Simulation summary

HSE06 gives a (110) slab of zircon-type BiO4V (d_slab = 7.7 Å) a calculated band gap of 3.4 eV.

RPBE gives a Co dopant on a Ni site in C15 Ni2Zr (site fraction 1/16) a density of states within about 0.4 eV of the Fermi level of 1.013 states/eV per atom.

PBEsol gives a N dopant on an O site (2-fold site) in Au2O3 (Fdd2) (site fraction 1/18) a substitution energy of 3.0 eV.

GFN1-xTB (tight binding) predicts that AsGaInP (P3m1) has a bulk modulus of 64 GPa.

LDA gives an atomically thin sheet of In2Te3 (R-3m) (1 monolayer) (remark: doubtful: it includes the strain energy of another functional's geometry) an energy of formation of -0.2 eV/atom.

r2SCAN gives a neutral Sn-on-Ge antisite defect in GeO4Sn (Cmmm) (relative to the pure elements, supercell of 24 atoms) a defect formation energy of -0.1 eV.

PBEsol gives the (11-20) surface of LiBaBi (P-6m2) (9.7 Å film) a mean distance to the nearest neighbour of 2.953 Å, a distance between the film's outermost nuclei of 7.176 Å and a shortest distance between two atoms of 2.651 Å.

AM05 predicts that neutral interstitial Li in rock-salt NY (Fm-3m) (32-atom simulation cell) has a calculated gap between filled and empty levels of 0.000 eV.

r²SCAN+D3(BJ) predicts that an atomically thin sheet of BiSbSeTe2 (R3m) (N = 2 layers) (remark: doubtful) has an electron affinity of 4.3 eV.

rVV10 gives a (001) slab of rutile MoO2 (P4_2/mnm) (d_slab = 4.0 Å) a density of states within about 0.2 eV of the Fermi level of 0.297 states/eV per atom.

r2SCAN gives the (110) surface of TaNbRu2 (P4/mmm) (6.4 Å film) a mean distance to the nearest neighbour of 2.655 Å, a distance between the film's outermost nuclei of 4.470 Å and a shortest distance between two atoms of 2.607 Å.

PBE gives Ge3Sn4 (C2/m) (remark: doubtful) a density of states within about 0.2 eV of the Fermi level of 0.465 states/eV per atom.

PBEsol+SOC gives the (0001) surface of In (P63/mmc) (19.0 Å film) (remark: doubtful: it includes the strain energy of another functional's geometry) a surface energy of 0.4 J/m2. Experiment gives In (phase not stated) a mean surface energy of 0.674 J/m² (high temperature, printed temperature unit doubtful).

PBEsol gives a (11-20) slab of IrRu (P-6m2) (d_slab = 5.4 Å) a mean distance to the nearest neighbour of 2.552 Å, a distance between the film's outermost nuclei of 3.828 Å and a shortest distance between two atoms of 2.543 Å.

rigid-ion Morse (force field) predicts that the (010) surface of SnSiO4 (P21212) (4.9 Å film) has a surface energy of 1.9 J/m2.

PBE gives AlGaPSb (R3m) a mean electron mass of 0.30 m_e.